Computed values

| crystal | theory | remark | hop-over (roll-over) step-descent rate per path at 25 °C [s⁻¹] | hop-over (roll-over) step-descent rate per path at 100 °C [s⁻¹] | hop-over (roll-over) step-descent rate per path at 250 °C [s⁻¹] | hop-over (roll-over) step-descent rate per path at 400 °C [s⁻¹] |
|---|---|---|---|---|---|---|
| single molybdenum adatom at the B-type step edge, with its triangular microfacet, on iridium (111) | transition-state theory on RPBE with r2SCAN+rVV10's prefactor | the same calculation in r2SCAN+rVV10 missed its lab check on barriers; the adatom is metastable, as it's lower once it enters or rearranges the surface | 3800 | 240000 | 2.8e+07 | 3.9e+08 |